We ran SG4 on the (100) face of Ca₂O₈Zr₃ in C2/m (t_film = 15.7 Å) and found that its ionization potential is 4.2 eV.
We ran DFT (PBEsol) on the (110) surface of AgAuSn in F-43m (9.0 Å film) and found that its calculated band gap is 0.0 eV.
We ran HSE12 on the (100) face of PbTe₃ in P4/nmm (t_film = 6.7 Å) (remark: doubtful: it includes the strain energy of another functional's geometry) and found that its surface energy is 0.2 J/m2.
We ran r2SCAN+rVV10 on a neutral Co-on-Y antisite in Y2CoNiO6 in R-3 (40-atom cell, from the pure elements) (remark: doubtful: it includes the strain energy of another functional's geometry) and found that its formation energy is 8.1 eV.
When P₆Sc₅Y in C2/m is calculated with DFT (PBEsol), the volume is 19 Å³/atom.
We ran DFT (PBEsol) on Pb substituting for Li in Li2EuGeS4 in I-42m (1 in 8) and found that its calculated gap between filled and empty levels is 0.000 eV.
We ran HISS on GaNiZr in P6̄2m and found that its density of states within about 0.4 eV of the Fermi level is 0.283 states/eV per atom.
When a neutral N interstitial defect in BaIr₄La₈ in P1̄ (26-atom supercell) is calculated with r2SCAN meta-GGA, the largest shift of a host atom is 0.353 Å.